Simulation summary

At the PBEsol+DMFT level, Mo6TiHf (#65) shows a theoretical band gap of 0.00 eV.
According to HSE06, Al2W3Ti3C4 (#164) has a theoretical band gap of 0.00 eV.